DFT results

When CuSe$_{5}$TaZr (Cmc2$_{1}$) is calculated with r2SCAN+rVV10, the total magnetic moment per atom is 0.00 μB/atom.